Crystal & Case & Theory & Result \\
\hline
gaseous CFCl & name: chlorofluoromethylene & binary-encounter-Bethe (BEB) theory on Hartree-Fock orbitals with an ωB97M-V threshold & total electron-impact ionization cross section at the peak 5.51 Å² \\
gaseous ZrOF⁻ & singlet, anion of: fluorooxozirconium & ωB97X-D3(BJ) & harmonic vibrational frequency of mode 1 of 3 (ascending order) 208 cm⁻¹; harmonic vibrational frequency of mode 2 of 3 (ascending order) 572 cm⁻¹; harmonic vibrational frequency of mode 3 of 3 (ascending order) 935 cm⁻¹ \\